Simulation summary

harmonic transition-state theory on r2SCAN+rVV10//rev-vdW-DF2 gives adsorbed BCl + adsorbed H → adsorbed HCl + adsorbed B over Mo(110) (remark: the same calculation in rev-vdW-DF2 missed its lab check on barriers; probably too high; only an estimate, as no saddle converged) a log10 of the forward rate constant in s⁻¹ (200 °C, per site at unit coverages) of -8.0, a log10 of the forward rate constant in s⁻¹ (300 °C, per site at unit coverages) of -4.0, a log10 of the forward rate constant in s⁻¹ (400 °C, per site at unit coverages) of -1.2 and a log10 of the backward rate constant in s⁻¹ (300 °C, per site at unit coverages) of 11.2.
harmonic transition-state theory on RPBE//rev-vdW-DF2 predicts that the formation of Ti(CH3C(CH2)CH3)Cl3* and H* from Ti(CH3CH(CH2)CH3)Cl3* on the Al-terminated (110) facet of Al3Ti (remark: further bonds break past the saddle) has a log10 of the forward rate constant in s⁻¹ (200 °C) of 6.3, a log10 of the forward rate constant in s⁻¹ (300 °C) of 7.4, a log10 of the forward rate constant in s⁻¹ (400 °C) of 8.3 and a log10 of the backward rate constant in s⁻¹ (300 °C, per site at unit coverages) of 12.9.
harmonic transition-state theory on rev-vdW-DF2 predicts that the reaction NiCl* + H* → Ni* + HCl* on Ni(111) (remark: this method missed its lab check on barriers; probably too high; only an estimate, as no saddle converged) has a log10 of the forward rate constant in s⁻¹ (200 °C, per site at unit coverages) of -3.3, a log10 of the forward rate constant in s⁻¹ (300 °C, per site at unit coverages) of 0.1 and a log10 of the forward rate constant in s⁻¹ (400 °C, per site at unit coverages) of 2.4.
harmonic transition-state theory on r2SCAN+rVV10//rev-vdW-DF2 predicts that the reaction Ir(cod)(Cp)* + O* → Ir(cyclo[CCHCHCHCH])(cod)* + OH* on Ir(111) (cod: 1,5-cyclooctadiene) (remark: the same calculation in rev-vdW-DF2 missed its lab check on barriers; a lower path, on which other bonds change too, may exist; only an estimate, as no saddle converged) has a log10 of the forward rate constant in s⁻¹ (200 °C, per site at unit coverages) of 5.1, a log10 of the forward rate constant in s⁻¹ (300 °C, per site at unit coverages) of 6.5, a log10 of the forward rate constant in s⁻¹ (400 °C, per site at unit coverages) of 7.5 and a log10 of the backward rate constant in s⁻¹ (300 °C, per site at unit coverages) of -17.2.
harmonic transition-state theory on rev-vdW-DF2 predicts that the elementary step *RuCl2(CO)3 + *AlH3 → *RuCl(CO)3 + *AlH3Cl on the Ru(0001) surface (remark: this method missed its lab check on barriers; the saddle has no imaginary mode on a rigid slab; the saddle is mainly another motion than the bond's breaking) has a log10 of the forward rate constant in s⁻¹ (200 °C, per site at unit coverages) of 8.8, a log10 of the forward rate constant in s⁻¹ (300 °C, per site at unit coverages) of 9.4, a log10 of the forward rate constant in s⁻¹ (400 °C, per site at unit coverages) of 9.8 and a log10 of the backward rate constant in s⁻¹ (300 °C, per site at unit coverages) of -0.1.
harmonic transition-state theory on RPBE//rev-vdW-DF2 gives BHCl(ads) → BH(ads) + Cl(ads) on the Cu(111) surface a log10 of the forward rate constant in s⁻¹ (200 °C) of 6.0, a log10 of the forward rate constant in s⁻¹ (300 °C) of 7.2, a log10 of the forward rate constant in s⁻¹ (400 °C) of 8.0 and a log10 of the backward rate constant in s⁻¹ (300 °C, per site at unit coverages) of 9.1.
harmonic transition-state theory on optB88-vdW//rev-vdW-DF2 gives *H2O → *OH + *H on CO*-precovered Rh(111), 9.9 CO* nm⁻² (supercell area of 1.01 nm²) (remark: the same calculation in rev-vdW-DF2 missed its lab check on clean surfaces' barriers) a log10 of the forward rate constant in s⁻¹ (200 °C) of -1.0, a log10 of the forward rate constant in s⁻¹ (300 °C) of 1.5, a log10 of the forward rate constant in s⁻¹ (400 °C) of 3.2, a log10 of the backward rate constant in s⁻¹ (300 °C, per site at unit coverages) of 7.0 and a log10 of the reaction probability per collision from the gas (300 °C, if the layer doesn't block it) of -8.2.
harmonic transition-state theory on RPBE//rev-vdW-DF2 gives the reaction Ni(EtCp)2* + H* → Ni(EtCp)* + EtCpH* on Al/Ni-terminated NiAl(110) (EtCpH: 1-ethylcyclopentadiene) (remark: the path may rise further; only an estimate, as no saddle converged) a log10 of the forward rate constant in s⁻¹ (200 °C, per site at unit coverages) of -1.4, a log10 of the forward rate constant in s⁻¹ (300 °C, per site at unit coverages) of 1.2, a log10 of the forward rate constant in s⁻¹ (400 °C, per site at unit coverages) of 3.1 and a log10 of the backward rate constant in s⁻¹ (300 °C, per site at unit coverages) of -4.6.
harmonic transition-state theory on rev-vdW-DF2 predicts that the reaction NH2* → NH* + H* on Si-terminated C49-TiSi2(021) (axes a < c < b) (remark: this method missed its lab check on barriers) has a log10 of the forward rate constant in s⁻¹ (200 °C) of 2.3, a log10 of the forward rate constant in s⁻¹ (300 °C) of 4.2, a log10 of the forward rate constant in s⁻¹ (400 °C) of 5.5 and a log10 of the backward rate constant in s⁻¹ (300 °C, per site at unit coverages) of 4.0.
harmonic transition-state theory on r2SCAN+rVV10//rev-vdW-DF2 gives Rh(CH2CHCH2)(CO)2* → Rh(CO)2* + CH2CHCH2* on Si-terminated RhSi(011) (MnP type, lattice parameters b < a < c) (remark: the same calculation in rev-vdW-DF2 missed its lab check on barriers) a log10 of the forward rate constant in s⁻¹ (200 °C) of 12.0, a log10 of the forward rate constant in s⁻¹ (300 °C) of 12.3, a log10 of the forward rate constant in s⁻¹ (400 °C) of 12.5, a log10 of the backward rate constant in s⁻¹ (300 °C, per site at unit coverages) of 6.6 and a log10 of the reaction probability per collision from the gas (300 °C) of 0.0.
harmonic transition-state theory on rev-vdW-DF2 predicts that the COOH* fragmentation step giving CO* + OH* on an IrAl(110) slab with an Al/Ir mixed termination (remark: this method missed its lab check on barriers) has a log10 of the forward rate constant in s⁻¹ (200 °C) of 5.1, a log10 of the forward rate constant in s⁻¹ (300 °C) of 6.5, a log10 of the forward rate constant in s⁻¹ (400 °C) of 7.4 and a log10 of the backward rate constant in s⁻¹ (300 °C, per site at unit coverages) of -2.4.
harmonic transition-state theory on RPBE//rev-vdW-DF2 predicts that the conversion of PtF6* + H* into PtF5* + HF* on the Si-terminated PtSi(011) slab (bulk cell with b < a < c) (remark: the path may rise further; only an estimate, as no saddle converged; further bonds break past the saddle) has a log10 of the forward rate constant in s⁻¹ (200 °C, per site at unit coverages) of 1.7, a log10 of the forward rate constant in s⁻¹ (300 °C, per site at unit coverages) of 3.7, a log10 of the forward rate constant in s⁻¹ (400 °C, per site at unit coverages) of 5.1 and a log10 of the backward rate constant in s⁻¹ (300 °C, per site at unit coverages) of 0.4.
harmonic transition-state theory on r2SCAN+rVV10//rev-vdW-DF2 gives the reaction Ti(N(CH3)2)3Cp(NH)* + H* → Ti(N(CH3)2)2Cp(NH)* + HN(CH3)2* on N/Ti-terminated TiN(100) (remark: the same calculation in rev-vdW-DF2 missed its lab check on barriers; a lower path, on which other bonds change too, may exist) a log10 of the forward rate constant in s⁻¹ (200 °C, per site at unit coverages) of 4.1, a log10 of the forward rate constant in s⁻¹ (300 °C, per site at unit coverages) of 5.6, a log10 of the forward rate constant in s⁻¹ (400 °C, per site at unit coverages) of 6.6 and a log10 of the backward rate constant in s⁻¹ (300 °C, per site at unit coverages) of -10.7.
harmonic transition-state theory on rev-vdW-DF2 gives C2H5(ads) → C2H4(ads) + H(ads) on the Pt(111) surface (remark: this method missed its lab check on barriers) a log10 of the forward rate constant in s⁻¹ (200 °C) of 7.0, a log10 of the forward rate constant in s⁻¹ (300 °C) of 7.9, a log10 of the forward rate constant in s⁻¹ (400 °C) of 8.6 and a log10 of the backward rate constant in s⁻¹ (300 °C, per site at unit coverages) of 5.1.
harmonic transition-state theory on RPBE//rev-vdW-DF2 gives CH3CH2C* → CH3CHC* + H* on the N-terminated ε-TaN(10-11) surface (remark: the barrier may be too low, as DFT didn't follow the whole path) a log10 of the forward rate constant in s⁻¹ (200 °C) of 7.9, a log10 of the forward rate constant in s⁻¹ (300 °C) of 8.8, a log10 of the forward rate constant in s⁻¹ (400 °C) of 9.5 and a log10 of the backward rate constant in s⁻¹ (300 °C, per site at unit coverages) of 4.3.
harmonic transition-state theory on rev-vdW-DF2 gives the reaction SiIN(C(CH3)(NCH3))(CH3)* → SiN(C(CH3)(NCH3))(CH3)* + I* on Sc/Si-terminated ScSi(010) (axes c < a < b) (remark: this method missed its lab check on barriers; the program warned about an electronic state; the barrier may be far too high, as the path may not begin at the reactant's lowest pose) a log10 of the forward rate constant in s⁻¹ (200 °C) of -0.2, a log10 of the forward rate constant in s⁻¹ (300 °C) of 2.0, a log10 of the forward rate constant in s⁻¹ (400 °C) of 3.5 and a log10 of the backward rate constant in s⁻¹ (300 °C, per site at unit coverages) of -9.6.